r2SCAN run on Li17N6H(10-10) surface in #157 finished: ionization potential = 2.95 eV
r2SCAN run on BaPbO2(001) surface in #15 finished: ionization potential = 3.25 eV
r2SCAN run on ZnGa2GeN4 in I-42m, (102) surface finished: ionization potential = 5.56 eV
r2SCAN run on ThAl4C4 in I4/m, (130) surface finished: ionization potential = 4.24 eV